Computed values

* hydroxylated m-HfO₂(-111) with 2.3 terminal and 2.3 bridging OH per nm², reaction OH* + MeOH → OMe* + H2O (surface group's replacement), simulation cell of area 1.31 nm²: RPBE//r²SCAN+rVV10 (remark: not checked against measurements; the barrier may be largely the molecule's release from another site) activation barrier (from the adsorbed state) 0.42 eV, transition-state energy (relative to the separated reactants) -0.15 eV, reverse barrier (from the adsorbed products) -0.04 eV, overall barrier (largest rise from any state to a later one, desorption included) 0.82 eV
* (101)-oriented alpha-cristobalite SiO₂ with 4.9 Q3 Si-OH surface sites per nm², band of the bend of SiH bonded to two N and O (the higher in wavenumber of 2 such; one mode per cell) at the reacting site after the step O-SiMe3* + SiH(NMe2)3 → O-SiH(NMe2)2* + SiMe3(NMe2) (earlier: SiMe3(NMe2) binds at O-H and loses NMe2 as HNMe2), simulation cell of 1.6 nm²: PBEsol (remark: not checked against measurements; the product may have lower forms) infrared intensity (per cell, field normal to the surface) 16 km/mol